[r2SCAN] LaCoRhPt3 intermetallic (Imma, No. 74) (remark: not the ground state): average distance d_avg from Co to the 8 nearest atoms = 2.639 Å